Calculated properties

Crystal & Case & Functional & Remark & Shortest Rh–I distance [Å] \\
\hline
gaseous RhI3⁺ & doublet, rearranged, cation of: rhodium triiodide & ωB97X-D3(BJ) & a ground state's spin is unsure & 2.444 \\